DFT results

Calculations on CuAuO2 (P63/mmc) with r²SCAN yield a density of states within about 0.2 eV of the Fermi energy of 0.289 states/eV per atom, a spin polarization near E_F of -1.08 % and a largest atomic spin magnetic moment of 0.900 Bohr magnetons.
With LDA, we obtain for a (111)-oriented In2 N1 Ni6 surface (No. 225) (t_film = 17.3 Å) a density of states within about 0.2 eV of the Fermi energy of 0.753 states/eV per atom.
Calculations on the (100) surface of CaCuPtGe2 (I-4m2) (4.2 Å film) with GGA-PBEsol yield a density of states within about 0.2 eV of the Fermi energy of 0.455 states/eV per atom.
With SCAN+rVV10, we obtain for Ag4 Cu3 (No. 139) a density of states within about 0.2 eV of the Fermi energy of 0.272 states/eV per atom.
With HSE, we obtain for the (100) surface of Pd5Zn2Si (Pbam) (8.1 Å film) a density of states within about 0.2 eV of the Fermi energy of 0.297 states/eV per atom.
Calculations on a (001)-oriented B4 Ba1 Pt4 surface (No. 87) (t_film = 7.0 Å) with r²SCAN (remark: doubtful: the cells may differ in a second way, such as a distortion that only some of them made, so their differences needn't come from the stated change) yield a density of states within about 0.2 eV of the Fermi energy of 0.168 states/eV per atom.
With BEEF-vdW, we obtain for a thin (110)-oriented layer of Ta2 W1 (≈9-Å-thick layer, film plane {611} in the underlying cubic frame) a density of states within about 0.2 eV of the Fermi energy of 1.003 states/eV per atom.
With GGA-PBEsol, we obtain for a thin (11-20)-oriented layer of Mg2 Pd3 Sb1 (thickness: approx. 9 Å, indexing: ordered cell, substitution: Ca for outermost Mg) a density of states within about 0.2 eV of the Fermi energy of 0.417 states/eV per atom.
Calculations on the (001) surface of rock-salt CrN (Fm-3m) (4.1 Å film) with LDA (remark: not the ground state; doubtful) yield a density of states within about 0.2 eV of the Fermi energy of 0.906 states/eV per atom and a largest atomic spin magnetic moment of 0.000 Bohr magnetons.
With LDA, we obtain for a (110)-oriented In5 Ni1 Pd4 surface (No. 123) (t_film = 4.5 Å) a density of states within about 0.2 eV of the Fermi energy of 0.495 states/eV per atom.
With r2SCAN+SOC, we obtain for a (100)-oriented Au2 Ga2 Y1 surface (No. 129) (t_film = 4.3 Å) (remark: doubtful: the cells may differ in a second way, such as a distortion that only some of them made, so their differences needn't come from the stated change) a density of states within about 0.2 eV of the Fermi energy of 0.652 states/eV per atom.
With TM, we obtain for Au2 V3 (No. 139) a density of states within about 0.2 eV of the Fermi energy of 0.800 states/eV per atom.
With r2SCAN+D3(BJ), we obtain for a freestanding sheet of S2 Sn1 Te2 Zr1 (No. 6) (3 ML) a density of states within about 0.2 eV of the Fermi energy of 0.250 states/eV per atom.
With WC, we obtain for a (010)-oriented Bi1 In1 Mg1 surface (No. 62) (t_film = 10.0 Å) a density of states within about 0.2 eV of the Fermi energy of 0.365 states/eV per atom.
Calculations on the (11-20) surface of C40 TiSi2 (P6222) (8.6 Å film) with HSE yield a density of states within about 0.2 eV of the Fermi energy of 0.356 states/eV per atom.
With r²SCAN, we obtain for a (110)-oriented Au5 Cu1 Sn4 surface (No. 79) (t_film = 17.8 Å) a density of states within about 0.2 eV of the Fermi energy of 0.388 states/eV per atom.
Calculations on a (010)-oriented Hf1 Nb11 surface (No. 65) (t_film = 13.9 Å) with HSE yield a density of states within about 0.2 eV of the Fermi energy of 1.039 states/eV per atom.
Calculations on a thin (110)-oriented layer of Ga1 Y1 Zr2 (thickness: approx. 8 Å, indexing: ordered cell, substitution: Hf for outermost Zr) with MS-PBEl yield a density of states within about 0.2 eV of the Fermi energy of 1.090 states/eV per atom.
Calculations on a (10-10)-oriented Al3 Ni1 Ti2 surface (No. 194) (t_film = 4.4 Å) with r²SCAN yield a density of states within about 0.2 eV of the Fermi energy of 0.740 states/eV per atom, a spin polarization near E_F of -9.68 % and a largest atomic spin magnetic moment of 0.974 Bohr magnetons.
Calculations on a (010)-oriented Al6 Cu5 Ni1 surface (No. 65) (t_film = 6.2 Å) with v2-sregTM yield a density of states within about 0.2 eV of the Fermi energy of 0.293 states/eV per atom.
With GGA-PBEsol, we obtain for a (100)-oriented Ag2 Ba1 Ge2 surface (No. 139) (t_film = 6.8 Å) a density of states within about 0.2 eV of the Fermi energy of 0.508 states/eV per atom.
Calculations on a freestanding sheet of Cl4 O1 Ru1 Tl1 (No. 12) (layer count 1) with r2SCAN+rVV10 (remark: doubtful) yield a density of states within about 0.2 eV of the Fermi energy of 0.421 states/eV per atom.
Calculations on the (10-10) surface of EuHgPb (P63mc) (12.9 Å film) with HSE (remark: doubtful) yield a density of states within about 0.2 eV of the Fermi energy of 0.301 states/eV per atom.
With HISS, we obtain for a (110)-oriented Mo2 Ni1 Rh1 surface (No. 47) (t_film = 8.8 Å) a density of states within about 0.2 eV of the Fermi energy of 0.620 states/eV per atom.